Calculated properties

Task: estimate the r2SCAN with half a core hole result for an O atom (neighbours In at 2.09 Å (which has 6 O), In at 2.09 Å (5 O), In at 2.23 Å (5 O); 3.59 Å from the defect) at an O vacancy (charge +2; the missing O was bonded to 3 In; nearest metals In at 2.5 Å, In at 2.9 Å, In at 3.2 Å, In at 3.6 Å and In at 3.8 Å) in a-In2O3 (remark: such values missed their lab check; a learned potential made the glass; includes a lasting rearrangement of the glass).
Answer: O K-edge onset energy relative to that of the same atom in the defect-free cell 0.15 eV and E_centroid(with defect) − E_centroid(without defect) for the same atom's O K-edge absorption 0.14 eV

Q: What does r2SCAN-D4//ωB97X-D3(BJ) give for the gas-phase dissociative electron attachment e⁻ + TiF2(OH)2 → TiF2(OH)⁻ + OH (remark: not checked against measurements)?
A: The thermochemical threshold at 0 K is 4.15 eV.

Task: estimate the DD-RSH-CAM result for the tungsten interstitial in alpha-alumina (R-3c, No. 167) (remark: a lower state may be missing; spin-orbit coupling matters here, and is left out; less sure for a partly filled d or f shell; the host's gap may be too wide; the guest may have taken a host atom's site; this method missed its lab check).
Answer: (+5/+4) level relative to the valence band maximum 2.91 eV, (+5/+4) level's depth below the conduction band minimum 7.07 eV, (+4/+3) level relative to the valence band maximum 4.16 eV, (+4/+3) level's depth below the conduction band minimum 5.82 eV, (+3/+2) level relative to the valence band maximum 6.27 eV and (+3/+2) level's depth below the conduction band minimum 3.71 eV

Q: What does RPBE on PBEsol geometries give for interstitial F at the 1/2⟨110⟩ edge dislocation in Pd (Fm-3m) (Burgers vector 1/2⟨110⟩, line along ⟨112⟩, glide plane (111), one defect per 9.5 Å of line) (remark: the same calculation in r2SCAN missed its lab check)?
A: The segregation energy to the dislocation, sign chosen so that positive means attraction is 1.48 eV.

Task: estimate the DFT-r2SCAN result for amorphous InGaZnO4 (quenching rate = 270 K/ps) with one O atom replaced by N (charge 0, with N bonded to Ga at 1.86 Å, Ga at 1.97 Å, In at 2.15 Å) (remark: a learned potential made the glass).
Answer: Bader effective charge of that N -1.17 e

Q: What does HSE06 on r2SCAN geometries give for a Ga atom (neighbours O at 1.85, 1.85 and 1.89 Å; H at 1.60 Å; nearest metal Ga at 3.03 Å; 1.6 Å from the defect) at an O vacancy holding one H (charge +1; as H on metal; the missing O was bonded to 2 In, 1 Ga and 1 Zn; nearest metals Ga at 1.9 Å, Zn at 2.5 Å, In at 2.7 Å, In at 3.1 Å and In at 3.6 Å) in amorphous In-Ga-Zn oxide (In:Ga:Zn = 3:2:1) (remark: such values missed their lab check; a learned potential made the glass)?
A: The gallium-71 quadrupolar coupling C_Q is 23.0 MHz and the η (EFG) is 0.21.

Task: estimate the r2SCAN+rVV10 result for tetrakis(dimethylamido)hafnium adsorbed on amorphous Ta2O5 with 4.7 OH per nm² (1.27 nm² cell) (remark: not checked against measurements; one patch of a glass that a learned potential made; the slab has a lower form).
Answer: E_ads of the molecule (negative = bound) -2.21 eV

Task: estimate the B2GP-PLYP-D3(BJ)//ωB97X-D3(BJ) result for dissociative attachment (e + InS → In⁻ + S, gas phase) (remark: not checked against measurements; an atom's spin-orbit lowering may be too small).
Answer: thermochemical threshold at 0 K 2.81 eV

Q: What does ωB97M-V//r2SCAN+rVV10 give for the reaction Ca* + 2 F* + Sn(acac)2(g) → Ca vacancy + CaF(acac)(g) + SnF(acac)(g) at a top Ca atom (originally bonded to 7 F) on CaF2(111) slab (1.52 nm² cell) (remark: r2SCAN+rVV10 missed its lab check on which materials etch)?
A: The overall reaction energy, normalised to the number of atoms removed is 5.80 eV.

Task: estimate the DFT-r2SCAN result for an ordered alloy with Sn on 1 of 8 Si sites in Si (Fd-3m) (neutral Si7Sn cell of symmetry P-43m, in tension along [111], other stresses relaxed).
Answer: elastic strain energy per atom under a tensile strain of 15% 208.0 meV/atom, elastic strain energy per atom under a tensile strain of 17.5% 266.8 meV/atom, elastic strain energy per atom under a tensile strain of 20% 326.1 meV/atom and elastic strain energy per atom under a tensile strain of 22.5% 383.2 meV/atom

Task: estimate the DFT-r2SCAN result for an In atom (bonded to 5 O; 3.25 Å from the defect) at interstitial H (charge +1; as a hydroxyl; nearest metals Zn at 2.3 Å, Ga at 2.4 Å, Zn at 2.9 Å, Zn at 3.0 Å and In at 3.0 Å) in amorphous In-Ga-Zn-O (In:Ga:Zn = 2:1:1) (remark: not checked against measurements; a learned potential made the glass; the structure isn't a minimum in HSE06; without the cell's charged background, about 0.2 eV higher per unit of positive charge; with the core hole its sign may differ).
Answer: initial-state chemical shift of the In 1s binding energy from its mean in the defect-free film -0.11 eV and initial-state contribution to the In 1s binding energy shift, referenced to the same atom with no defect present 0.08 eV

Task: estimate the optB86b-vdW on r2SCAN geometries result for vacancy-mediated cobalt diffusion in tantalum hemicarbide (Ta2C) (P-3m1, No. 164) (on Ta's site, paired with a vacancy of Ta) (remark: not checked against measurements; activation energies built on it missed their lab check).
Answer: migration barrier within the (001) plane 2.89 eV, upper bound on the migration barrier for three-dimensional diffusion 4.42 eV and highest transition-state energy among the impurity hops, referenced to the ground-state impurity–vacancy complex 2.39 eV

Task: estimate the HSE06 (relaxed in HSE06) result for H_i defect in amorphous In-Ga oxide, cation ratio In:Ga = 1:2 (180-atom sample no. 2) (remark: a learned potential made the glass; not checked against measurements; the RPA puts such levels lower in energy).
Answer: level depth EC − ε(+1/-1) with each charge at its own most stable site (charge -1 limited to the hydride form) -0.73 eV and (+1/-1) charge transition level below the conduction band minimum, between the most stable site of each charge state -0.28 eV

Task: estimate the ωB97X-D3(BJ) result for the transition state of the gas-phase protolysis IrCp(CO)2 + HCl → IrCl(CO)2 + CpH (singlet path).
Answer: imaginary-mode wavenumber (magnitude) 1290 cm-1 and overall charge on the first reactant's atoms by Hirshfeld (stockholder) partitioning 0.40 e

Q: What does r2SCAN+rVV10 give for the etch step (*O)3SiCl + HF(g) → (*O)3SiF + HCl(g) (HF replacing Cl) on α-cristobalite SiO2(101) with 4.9 Cl per nm² (1.63 nm² cell) (remark: charges from the smooth valence density)?
A: The q_Bader(reacting Si) at the TS is 3.20 e, the q_Bader(reacting Cl) at the TS is -0.63 e, the q_Bader(reacting F) at the TS is -0.80 e and the q_Bader(reacting H) at the TS is 0.64 e.

Q: What does r2SCAN-D4/SMD//B3LYP-D4 give for the reaction of H2O with SiH(GeH3)3 in water to give Si(OH)(GeH3)3 and H2 (undissociated molecules at 1 mol/L in pure water, no explicit solvent) (remark: checked against only a few measurements)?
A: The free energy of reaction ΔGr (T = 25 °C) is -43.9 kJ mol⁻¹.

Q: What does optB88-vdW//rev-vdW-DF2 give for the reaction Ti(CH3)(Cp)* → Ti(Cp)* + CH3* on Si-terminated TiSi(210) (axes b < c < a) (remark: this method puts whole depositions too far uphill)?
A: The energy change of the surface reaction, each species adsorbed on its own is 0.70 eV.

Q: What does r2SCAN-D4//ωB97X-D3(BJ) give for the gas-phase dissociative electron attachment e⁻ + MnOBr → MnBr⁻ + O (remark: not checked against measurements)?
A: The thermochemical threshold at 0 K is 3.08 eV.

Task: estimate the RPBE//rev-vdW-DF2 result for loss of one H atom from adsorbed CH2CNH to the surface, forming CH2CN* and H*, on Si-terminated CoSi2(111).
Answer: transition-state energy relative to the adsorbed reactant 1.51 eV and energy of the activated complex relative to the reactant in the gas phase 0.15 eV

Q: What does r2SCAN+rVV10 give for the reaction Hf(NMe2)4 → C8H23HfN4* + H* (by C-H scission; Hf(NMe2)4 = tetrakis(dimethylamido)hafnium) at a full inhibitor layer of acetic acid (bound by AcOH → C2H3O2* + ½ H2; 6.8 per nm²) on bare (0001) face of cobalt (1.47 nm² cell) (remark: not checked against measurements; the inhibitors move aside, over an unknown barrier)?
A: The transition-state energy relative to the separated reactants is 1.38 eV and the reaction barrier from the adsorbed state is 1.86 eV.

Task: estimate the ωB97M-V//ωB97X-D3(BJ) result for H⁺ elimination from MoH(CO)⁺ in vacuum to yield Mo(CO) (remark: not checked against measurements).
Answer: dissociation energy at 0 K 9.40 eV

Task: estimate the DFT-PBEsol result for B3-type GaN with Y at 33.3% cation-site occupancy (stress-free, one quasi-random Ga32Y16N48 cell) (remark: not checked against measurements).
Answer: cell length a 4.736 Å

Q: What does DFT-HSE06 give for a gallium interstitial in α-gallium nitride (charge +2, spin 1/2, about C3v symmetry, nucleus: Ga with 3 N at 1.94 to 1.95 Å and 6 Ga at 2.43 to 2.51 Å, part of the defect and with the most spin)?
A: The ⁶⁹Ga quadrupole coupling constant is -4.94 MHz, the quadrupole asymmetry parameter is 0.00, the site spin magnetisation (Voronoi-cell integration) is 0.342 electrons, the s-projected spin magnetization within the atom's PAW sphere is 0.192 electrons, the spin-up minus spin-down p occupation in the atom's PAW sphere is 0.124 electrons and the Nd↑ − Nd↓ in the atom's PAW sphere is 0.004 electrons.

Q: What does DFT-HSE06 give for TaNiTe2 (Pmna, No. 53) (r2SCAN structure, axes c < b < a) (remark: without dispersion, so weakly bound layers or chains may lie too far apart)?
A: The G/A (ballistic) across (001) is 0.302 ×10¹⁵ S/m², the G/A (ballistic) across (100) is 0.0942 ×10¹⁵ S/m², the G/A (ballistic) across (010) is 0.0675 ×10¹⁵ S/m², the G/A (ballistic) across (110) is 0.0895 ×10¹⁵ S/m², the G/A (ballistic) across (101) is 0.253 ×10¹⁵ S/m² and the G/A (ballistic) across (011) is 0.249 ×10¹⁵ S/m².

Q: What does RPBE on rescaled r2SCAN geometries (VASP) give for indium replacing silver at the intrinsic stacking fault on the (111) plane in silver (Ag) (Fm-3m, No. 225) (relative to its site in the bulk) (remark: not checked against measurements)?
A: The site energy at 1.2 Å from the fault center (hexagonal stacking) is -0.013 eV and the E_seg (cubic stacking, 3.6 Å from the fault midplane) is 0.000 eV.

Q: What does HSE06 on r2SCAN+rVV10 geometries give for wurtzite GaN with 33.3% Sc on the cation sublattice ((0001) film at +2% biaxial strain, one quasi-random Ga32Sc16N48 cell, lowest unconstrained path found for polarization reversal in 48 formula units) (remark: not checked against measurements)?
A: The switching barrier Eb is 72.5 meV per formula unit.

Q: What does DFT-r2SCAN give for an In atom (neighbours O at 2.11, 2.14, 2.25, 2.34, 2.38 and 2.41 Å; nearest metal Ga at 3.17 Å; 5.49 Å from the defect) at an O vacancy (charge +1; the missing O was bonded to 3 In and 1 Zn; nearest metals In at 2.2 Å, In at 2.2 Å, Zn at 2.7 Å, In at 2.8 Å and Zn at 3.7 Å) in amorphous In-Ga-Zn oxide (In:Ga:Zn = 10:1:1) (remark: a learned potential made the glass; this form is never the stable one in HSE06)?
A: The s-projected atomic spin population (PAW sphere) is 0.003 electrons, the on-site p spin magnetisation within the PAW radius is 0.000 electrons and the d component of the site-projected spin magnetisation (PAW sphere) is 0.000 electrons.

Task: estimate the DD-PBE0 on HSE06 geometries result for the zirconium vacancy in monoclinic zirconia (charge -1, spin 1/2, about C1 symmetry, nucleus: Zr with 7 O at 1.92 to 2.75 Å, 2.75 Å from the atom with the most spin) (remark: the state is in doubt; the isotropic part is numerically unsure by about 3 MHz; the isotropic part lacks core polarization).
Answer: isotropic component of the ⁹¹Zr hyperfine tensor 2.19 MHz

Task: estimate the RPBE//r2SCAN+rVV10 result for the reaction Sc* + F* + Hacac(g) → Sc(acac)* + HF(g) at a top Sc atom (originally bonded to 6 F) on ScF3 (100) facet at its site of sixfold coordination (1.62 nm² cell) (remark: not checked against measurements).
Answer: energy change on ligand uptake -0.15 eV

Task: estimate the r2SCAN + transition-state theory with r2SCAN vibrations result for yttrium monosilicide (YSi) (Cmcm, No. 63) (stoichiometric crystal) (remark: this method missed its lab check on diffusion in compounds; a lower path may exist).
Answer: activation energy for net-transport (non-tracer) diffusion of Y along the c axis at 300 °C 4.24 eV, log10 of the mass-transport (non-tracer) diffusion coefficient of Y along the c axis in cm²/s at 100 °C -57.8, log10 of the mass-transport (non-tracer) diffusion coefficient of Y along the c axis in cm²/s at 300 °C -37.8, log10 of the mass-transport (non-tracer) diffusion coefficient of Y along the c axis in cm²/s at 400 °C -32.3, c-axis diffusion prefactor D0 for net mass transport of Y (non-tracer) 0.3 cm²/s and activation volume of the non-tracer, net-transport diffusivity of Y in the [001] direction 1.18 atomic volumes

Q: What does rev-vdW-DF2 give for the reaction Al(CH3)Br* → AlBr* + CH3* on Al-terminated γ-TiAl(110) (remark: this method missed its lab check)?
A: The transition-state energy relative to the adsorbed reactant is 0.41 eV.

Q: What does ωB97M-V//r2SCAN+rVV10 give for the reaction SiCl2(g) + Cl* → SiCl3* (insertion in a surface bond) at a surface Ge atom on Cl-covered Ge(110) (1.36 nm² cell) (remark: not checked against measurements; includes the strain of a crowded layer)?
A: The binding energy before reaction (negative if bound) is -0.41 eV and the reaction energy with the separated reactants as the zero of energy, to the product is -1.55 eV.